Calculated properties

Calculations on the (10-10) surface plane of Pd2Ag7 [P-31m, #162] (12.8 Å thick layer) with PBEsol yield a surface energy of 1.40 J/m2.
Calculations on a (100)-oriented film of BaRh2GeP (ca. 8 Å thick, outermost rhodium exchanged for cobalt) with HISS yield a work function of 3.70 eV.
Calculations on Nb3Pd2 [I4/mmm, #139] with optB88-vdW yield a density of states within about 0.2 eV of the Fermi level of 0.784 states/eV per atom.
Calculations on Te replacing Se (site 2 of 2) in γ-GaSe (1-in-14 replacement) with rev-vdW-DF2 yield a substitution energy of 0.57 eV.
Calculations on Sc2ZrN3 [Immm, #71] with PBEsol yield a bulk modulus of 233 GPa.
With mTASK, we obtain for a neutral Zr-on-Ti antisite in ZrTiAs2Te2 [Imm2] (30-atom cell) a density of states within about 0.4 eV of the Fermi level of 0.176 states/eV per atom.
Calculations on a neutral O self-interstitial in Ba2WAlO6 [I4/mmm, #139] (30-atom supercell) with BEEF-vdW yield a density of states within about 0.4 eV of the Fermi level of 0.208 states/eV per atom.
With HSE06, we obtain for FrK2CrO4 [I-42m, #121] a largest spin moment on one atom of 0.839 μB.
With PBEsol, we obtain for Lu replacing Sn in Cu3Au-type Pt3Sn (1-in-8 replacement) a density of states within about 0.4 eV of the Fermi level of 0.371 states/eV per atom.
Calculations on Al3GaSb4O16 [C2, #5] with r²SCAN yield a density of 6.063 g/cm³, a mean distance to the nearest neighbour of 1.917 Å, a lattice constant a of 9.008 Å, a lattice constant b of 11.07 Å, a lattice constant c of 6.649 Å and a β of the conventional cell of 132.4 °.
With HSEsol, we obtain for the (110) surface of MgScNi [P4/mmm] (6.7 Å film) a work function of 3.56 eV.
With HSE06, we obtain for a neutral Mn monovacancy in YMnRuC2 [I-4m2, #119] (vs. pure elements, 25 atoms/cell) (remark: doubtful: it includes the strain energy of another functional's geometry) a formation energy of 0.34 eV.
Calculations on the (100) surface plane of Ag2In3 [P4/mbm, #127] (3.7 Å thick layer) with mBEEF (remark: doubtful) yield a density of states within about 0.2 eV of the Fermi level of 0.419 states/eV per atom.
Calculations on Fe2CuGa3 [P4/mmm, #123] with BEEF-vdW yield a density of states within about 0.4 eV of the Fermi level of 0.863 states/eV per atom, a spin polarisation near the Fermi level of -33.81 % and a largest spin moment on one atom of 0.416 μB.
With HISS, we obtain for the (010) surface of K2CuNbSe4 [Fddd] (6.7 Å film) an ionization energy of 5.38 eV.
Calculations on the (100) surface of Ag7In3 [C2/m] (21.9 Å film) with HSE06 yield a work function of 4.09 eV.